Computed values

B3LYP-D4/C-PCM with no outer waters run on Ce(C2H3O2)(OH)(H2O)5⁺ (aq), distorted dodecahedral, doublet, ligand bound by 2 carboxyl O; ligand, in any protonation state: acetate finished: shortest bond length from Ce to the ligand's carboxyl O = 2.603 Å, longest bond length from Ce to the ligand's carboxyl O = 2.653 Å, bond length from Ce to hydroxide = 2.207 Å, shortest bond length from Ce to water = 2.607 Å, longest bond length from Ce to water = 2.631 Å